Computed values

According to r²SCAN, Pt₅Si (platinum silicide) (C2/m) has an elastic stiffness constant C46 of -9.9 GPa.
According to r²SCAN, intermetallic PaIrAl₅ (P4/mmm) has an interband ε_2 at 0.5 eV of 31, an interband ε_2 at 0.75 eV of 23, an interband ε_2 at 1 eV of 20, an interband ε_2 at 1.25 eV of 27, an interband ε_2 at 1.5 eV of 25 and an interband ε_2 at 2 eV of 22.
At the r²SCAN+rVV10 level, C₉H₁₄N₄O (P1̄) shows an elastic stiffness constant C11 of 23.2 GPa, an elastic stiffness constant C12 of 10.3 GPa, an elastic stiffness constant C13 of 11.7 GPa, an elastic stiffness constant C22 of 17.0 GPa, an elastic stiffness constant C23 of 10.3 GPa and an elastic stiffness constant C33 of 39.0 GPa.
According to r²SCAN+rVV10, KLuBeSe₃ (potassium lutetium beryllium selenide) (Cmcm) has an average electron effective mass of 0.51 mₑ.